* Cr at the coincidence-site-lattice interface Ru(0001)/β-Si3N4(0001), areal solute density 1/1.58 nm⁻², commensurate 25:3 surface cells, θ = 30°, ε(Si3N4) = 2.6%, 2.6%: DFT-r2SCAN (remark: this method missed its lab check; an idealized interface, with no sites tried inside the Si3N4; the fracture surfaces are metastable; includes a transfer of charge that parted faces wouldn't have) free-surface minus interface segregation energy per solute atom (Rice-Wang, negative = embrittling), with the solute on the Si3N4 fracture surface 0.22 eV, segregation-induced change in W_sep per unit area (solute staying on the Si3N4 fracture surface) 0.02 J m-2
* silver impurity at the CSL Σ3 (112)[1-10] symmetric tilt boundary in face-centred cubic rhodium, 0.71 nm² per solute atom: DFT-PBEsol (remark: only its sign in r2SCAN was checked against measurements) Δ(2γ_int) per solute atom in the Rice-Wang model, solute in the as-cleaved position (negative = embrittling) -0.32 eV
* bcc Mo Σ5 (210)[001] symmetrical tilt grain boundary with Rh impurity, 0.89 nm² per solute atom: RPBE (remark: only its sign in r2SCAN was checked against measurements; the fracture surfaces are metastable) free-surface minus interface segregation energy per solute atom (Rice-Wang, negative = embrittling), with the most stable site on either fracture surface -0.45 eV
* Re segregated at the Σ5 (210)[001] symmetric tilt grain boundary in fcc Cu, 0.86 nm² per solute atom: DFT-PBEsol (remark: only its sign in r2SCAN was checked against measurements) free-surface minus interface segregation energy per solute atom (Rice-Wang, negative = embrittling), with the most stable site on either fracture surface -0.17 eV
* Ge impurity at the Mo(110)/bcc-Ta(110) coincidence-site-lattice interface, one solute atom per 0.63 nm², with Ta strained 1.1% and 1.1% to fit a 9:8 surface-cell match at 19.5° rotation: DFT-r2SCAN (remark: this method missed its lab check; an idealized interface, with no sites tried inside the Ta; an atom of the conductor has entered the other material) effect of solute on work of separation, per solute atom, Rice-Wang (positive = cohesion-enhancing, negative = embrittling), Mo-side fracture surface carrying the solute -1.40 eV, change in work of separation per unit area (solute on the Mo fracture surface) -0.36 J m-2
* substitutional Ta on Si sites at the (112)[1-10] symmetric tilt grain boundary of C11b-WSi2, 0.82 nm² per solute atom: RPBE (remark: not checked against measurements) Δ(2γ_int) per solute atom in the Rice-Wang model, solute in the as-cleaved position (negative = embrittling) 0.53 eV